Computed values

W₂O₃(PO₄)₂ (#62) / r²SCAN+U / compression modulus 69 GPa
Ni₂CuAl (#139) / DFT-r2SCAN / compression modulus 187 GPa
Rb₂MgSiTe₂Se₂ (#42) / QSGW / theoretical VBM–CBM gap 3.9 eV
NiSn₃V₁₆O₄₈ (#1) / DFT-r2SCAN / theoretical VBM–CBM gap 1.1 eV